At the PBEsol level, Mn2Co2Al7 (C2/m) (-2% biaxial strain in the (001) plane) shows a strain energy Es of 9.461 meV per atom and a mean in-plane stress σ∥ (positive = tensile) of -5.890 GPa.

At the GFN1-xTB (tight binding) level, Pt7Ge (Fm-3m) (+2% uniaxial strain parallel to [110]) shows a strain energy Es of -1.625 meV per atom and an applied uniaxial stress (σ > 0 for tension) of -0.919 GPa.